Computed values

isolated slab with 6 metal-atom layers built from bulk ferroelectric Pca21 ZrO2 in the (001) orientation, polar axis [001], 1×2 slab with 2 OH⁻ added to the positively poled face and 2 H⁺ to the negatively poled face, 2 Zr replaced by Sm and 1 O removed per 53 Å² cell, Sm in the outermost cation layer of the negatively poled face by one-shot HSE06 on r²SCAN+rVV10 orbitals and geometries (remark: the same calculation in r2SCAN+rVV10 missed its lab check; the doped film is only metastable with the dopants in the middle; includes a rearrangement of a face with the dopants in the middle) -> segregation energy from the film's middle (negative if favorable) -0.349 eV per Sm
one adsorbed Ni atom on an Mo(211) substrate by transition-state theory on RPBE with r²SCAN+rVV10's prefactor (remark: the same calculation in r2SCAN+rVV10 missed its lab check on barriers) -> rate per path of hopping in the second easiest direction (25 °C) 3.9e-08 s⁻¹, rate per path of hopping in the second easiest direction (100 °C) 0.00038 s⁻¹, rate per path of hopping in the second easiest direction (250 °C) 13 s⁻¹, rate per path of hopping in the second easiest direction (400 °C) 4400 s⁻¹
c-diindium trioxide, In-site Mg, charge -1, S6 symmetry, local vibrational mode: the only one, in a phonon gap by r2SCAN (remark: its lab check passed, but had no case like this; may lie within the host's longitudinal optical band) -> harmonic wavenumber 271 cm-1, harmonic wavenumber (²⁶Mg in place of ²⁴Mg at the defect's Mg) 267 cm-1
bare C54-TiSi2(001), C atom (bonded to N and 3 C; C-N 1.44 Å, C-C 1.54 Å) of intact adsorbed W(NtBu)2(NMe2)2, coverage 0.64 per nm² by RPBE ΔSCF on r²SCAN+rVV10 geometries (remark: its lab check passed, but had no case like this; the thin slab distorts; the surface is metastable, as it has a lower form; partly dissociated, with a bond stretched by over 18%; a bond of the surface opens) -> core-level C 1s binding energy (from the Fermi level, calibrated to one measured line) 286.22 eV
the reaction SiH3N(CH3)2* → N(CH3)2* + SiH3* on Ru/Si-terminated CsCl-type RuSi(110) precovered with 14.4 Si per nm², 0.97 nm² cell by r²SCAN+rVV10//rev-vdW-DF2 (remark: the same calculation in rev-vdW-DF2 missed its lab check on clean surfaces' barriers; it binds differently on the clean surface) -> energy of the transition state less that on the clean surface, both relative to the gas 0.96 eV
amorphous InGaZnO_x (In/Ga/Zn molar ratio 2/1/3), Zn atom (bonded to 4 O; 2.55 Å from the defect) (the higher in coupling of 2 such) at interstitial H (charge -1; as a hydroxyl; nearest metals Zn at 2.6 Å, Zn at 2.6 Å, In at 2.6 Å, In at 2.8 Å and In at 2.8 Å) by LAK on r²SCAN geometries (remark: such values missed their lab check; a learned potential made the glass; it may ionize in a larger cell; metals trap two of the electrons, and in HSE06 such forms are almost never as stable as charge +1; includes a lasting rearrangement of the glass) -> quadrupole coupling C_Q of ⁶⁷Zn 22.3 MHz
Ge (germanium), Li–B complex (Li_i–B_Ge), experimental lattice constants, q = 0, C_3v point group by r2SCAN (remark: may depend on the cell's size and k-points) -> bond length Li-B (at the defect) 2.311 Å, mean distance from B to 4 Ge neighbours (for the defect's B) 2.190 Å, net spin moment 0 μB
WF6 adsorbed on bare Ru(10-10), coverage 1.09 per nm², intact by r²SCAN+rVV10 (remark: this method missed its lab check) -> adsorption energy (negative if bound) -2.54 eV
amorphous SiO2 with 4.1 F per nm², ligand transfer F* + In(CH3)3 → CH3* + InF(CH3)2, which hands CH3 to a top Si atom (originally bonded to 3 O and 1 F), 1.45 nm² cell by r²SCAN+rVV10 (remark: not checked against measurements; one patch of a glass that a learned potential made; the surface is metastable, as it has a lower form) -> adsorption energy before reaction (negative if bound) -0.71 eV, reaction energy (from the separated reactants to the separated products) 0.09 eV, reaction energy (from the separated reactants to the adsorbed products, before desorption) -0.69 eV, desorption energy of the gaseous product 0.79 eV
monoclinic hafnium(IV) oxide, Ta–Mg complex (Ta_Hf–Mg_Hf), charge -2, spin 1/2, about C1 symmetry, nucleus: O with 1 Hf at 1.97 Å, 1 Ta at 1.99 Å and 1 Mg at 2.15 Å, 1.99 Å from the atom with the most spin by HSE06 -> isotropic ¹⁷O hyperfine coupling a 5.21 MHz, axial ¹⁷O hyperfine coupling b (A∥ = a + 2b) -3.79 MHz, quadrupole coupling eQVzz/h of ¹⁷O -1.82 MHz, field-gradient asymmetry η 0.86, net spin on the atom (in its Voronoi cell) 0.040 electrons, net s spin on the atom (in its PAW sphere) -0.001 electrons
2H-MoS2 (space group P63/mmc) with Sb replacing 1% of the S atoms (3.7×10²⁰ cm⁻³), layered bulk, periodic dopants (q = 0), undoped r2SCAN+rVV10 cell, w/o SOC by LAK on r²SCAN+rVV10 geometries (remark: the same calculation in HSE06 missed its lab check) -> optical effective mass of the holes 0.843 m_e, unscreened plasma energy 0.777 eV
GaSb (gallium(III) antimonide), vacancy–vacancy complex (V_Sb–V_Ga), ground-state configuration in each charge state by r2SCAN (remark: not checked against measurements) -> lowest principal value of the elastic dipole (positive if it expands the crystal) (charge -2, Fermi level at the valence band top) -19.2 eV, middle principal value of the elastic dipole (positive if it expands the crystal) (charge -2, Fermi level at the valence band top) -9.6 eV, highest principal value of the elastic dipole (positive if it expands the crystal) (charge -2, Fermi level at the valence band top) -7.8 eV